DFT results

formula; space group; system; functional; density of electronic states g(E) within roughly 0.2 eV on either side of the Fermi level [states/eV per atom]
(110) NbO surface; Pm-3m; 9.9-Å-thick slab; LDA; 0.599